Computed values

the reaction AlH2(iPr-amd)* → AlH2* + iPr-amd* on Cu(111) (iPr-amd: N,N'-diisopropylacetamidinate) was studied in harmonic transition-state theory on r2SCAN+rVV10//rev-vdW-DF2 (remark: the same calculation in rev-vdW-DF2 missed its lab check on barriers; only an estimate, as no saddle converged), where its log10 of the reaction probability per collision from the gas (300 °C) equals -2.9.

Within r2SCAN+rVV10//rev-vdW-DF2, OOH* on CO-precovered Rh(111), 9.9 CO nm⁻² (1.01 nm² of surface per periodic cell) (remark: the same calculation in rev-vdW-DF2 missed its lab check on clean surfaces; an adsorbed state may be short-lived; a bond is so stretched that an adsorbate may be little more than its pieces; includes a transfer of charge that depends on the cell, and is probably overstated; the slab's lower magnetic state isn't used) is found to have a change in adsorption energy from the clean surface (positive if weaker) of 0.21 eV.

An O atom (neighbours In at 2.11 Å (which has 5 O), In at 2.13 Å (5 O), In at 2.14 Å (5 O), Zn at 2.29 Å (3 O); 3.41 Å from the defect) at an O vacancy holding one H (charge -1; as H on metal; the missing O was bonded to 4 In; nearest metals In at 1.7 Å, In at 2.4 Å, In at 2.5 Å, In at 2.5 Å and Zn at 2.8 Å) in amorphous InZnO_x (In/Zn = 2/1) was studied in r2SCAN ΔSCF (remark: not checked against measurements; a learned potential made the glass; it may ionize in a larger cell; metals trap two of the electrons, and in HSE06 such forms are almost never as stable as charge +1; includes a lasting rearrangement of the glass; without the cell's charged background, about 0.2 eV higher per unit of positive charge), where its core-level O 1s binding-energy shift (relative to its element's mean in the defect-free film) equals 0.21 eV.

Within harmonic transition-state theory on optB88-vdW//rev-vdW-DF2, HCOOH* → COOH* + H* on Ir(111) precovered with 1.9 hfac nm⁻² (1.61 nm² cell, hfac: hexafluoroacetylacetonate) (remark: the same calculation in rev-vdW-DF2 missed its lab check on clean surfaces' barriers) is found to have a log10 of the forward rate constant in s⁻¹ (200 °C) of 4.5, a log10 of the forward rate constant in s⁻¹ (300 °C) of 5.9, a log10 of the forward rate constant in s⁻¹ (400 °C) of 6.8 and a log10 of the backward rate constant in s⁻¹ (300 °C, per site at unit coverages) of 2.6.

the reaction RuO(dmbd)* → Ru(dmbd)* + O* on Ru(10-11) (dmbd: 2,3-dimethylbutadiene) was studied in rev-vdW-DF2, where its magnitude of the transition state's imaginary frequency (rigid slab) equals 104 cm-1, its net Bader charge on the adsorbate in the transition state equals -0.94 e and its zero-point correction to the forward barrier equals -0.02 eV.

Within ωB97M-V//ωB97X-D3(BJ), gaseous Pt(hfac) (name: (hexafluoroacetylacetonato)platinum) (remark: not checked against measurements) is found to have an adiabatic ionization energy of 8.22 eV.

Within DFT (PBEsol), P21/c HfO₂ co-doped with 3.12% La on the cation sublattice and 1.56% H on the anion sublattice (fully relaxed, single Hf₃₁LaO₆₃H SQS) is found to have a mean static permittivity (at fixed strain) of 18.6, a lowest principal static permittivity (at fixed strain) of 15.3, a middle principal static permittivity (at fixed strain) of 19.3 and a highest principal static permittivity (at fixed strain) of 21.1.

The ligand transfer F* + Zn(acac)2 → acac* + ZnF(acac), which hands acac to a top Li atom (originally bonded to 5 F) on (100)-oriented LiF surface (simulation cell with a 1.18 nm² cross-section parallel to the surface) was studied in HSE06-D3(BJ)//r2SCAN+rVV10 (remark: r2SCAN+rVV10 missed its lab check on barriers; a higher saddle may lie on the way; crowded by its periodic images; no saddle was found; the ligand ends on another atom), where its activation barrier (from the adsorbed state) equals 2.92 eV and its overall barrier (largest rise from any state to a later one, desorption included) equals 2.92 eV.

Within LAK ΔSCF on r2SCAN geometries, an O atom (neighbours Ga at 1.91 Å (which has 5 O), In at 2.07 Å (5 O), In at 2.17 Å (5 O); 2.17 Å from the defect) at an O vacancy (charge 0; the missing O was bonded to 3 In and 1 Ga; nearest metals In at 1.8 Å, In at 2.0 Å, Ga at 2.1 Å, In at 2.7 Å and Ga at 3.7 Å) in amorphous InGaO_x (In/Ga = 3/1) (remark: not checked against measurements; a learned potential made the glass; it may ionize in a larger cell) is found to have a core-level O 1s binding-energy shift (relative to its element's mean in the defect-free film) of 0.16 eV.

An H atom (neighbours Zn at 1.67 Å (which has 3 O), Ga at 1.92 Å (4 O), Zn at 2.11 Å (4 O); nearest O at 2.25 and 2.41 Å) at interstitial H (charge -1; as H on metal; nearest metals Zn at 1.7 Å, Ga at 1.9 Å, Zn at 2.1 Å, Ga at 2.4 Å and Zn at 2.9 Å) in amorphous 1:3:6 indium-gallium-zinc oxide was studied in DFT (r2SCAN) (remark: such values missed their lab check, which had only other elements; a learned potential made the glass; usually not the lowest form at this charge), where its quadrupole coupling C_Q of ²H equals 0.058 MHz and its field-gradient asymmetry η equals 0.27.

the gas-phase protolysis W(CH3)5Cl + HCl → W(CH3)4Cl2 + CH4 was studied in PBE0-D3(BJ)//ωB97X-D3(BJ) (remark: the same calculation in ωB97M-V missed its lab check on activation energies), where its activation enthalpy at 298 K (from separated reactants, singlet path) equals 32.2 kJ/mol.

A Ti atom (bonded to 4 Cl, and to O of the surface) of intact adsorbed TiCl4 on bare (001) surface of monoclinic HfO₂ (surface concentration Γ = 0.95 nm⁻²) was studied in HSE06 ΔSCF on r2SCAN+rVV10 geometries (remark: its lab check passed, but had no case like this; the surface is metastable, as it has a lower form; its calibration, in a metal, may not carry over; at best metastable, as a reacted form is lower; less sure, as electrons probably drifted into a level that the hole pulls down; less sure for a transition metal in a compound), where its core-level Ti 2p3/2 binding energy (from the vacuum level of the adsorbate-free surface, calibrated to one measured line) equals 463.65 eV.